DFT results

According to DFT-PBEsol, a ThPd2Si2(1 0 0) slab in I4/mmm, no. 139 (4.2 Å film) has a workfunction of 4.3 eV.
According to DFT-PBEsol, an Au2AgSn(0 0 1) slab in Cmcm, no. 63 (4.9 Å film) has a workfunction of 4.6 eV.
According to DFT-r2SCAN, the (11-20) surface of HfZr3 in P-6m2 (7.9 Å film) has a workfunction of 3.1 eV.
According to DFT (LDA), an Ir4Cd(10-11) slab in R-3m, no. 166 (9.5 Å film) has a workfunction of 4.8 eV.